formula & space group & theory & density of states at the Fermi level with spin-orbit coupling [per eV per atom] \\
\hline
GaPtRhZr & #119 & DFT (r2SCAN) & 0.13 \\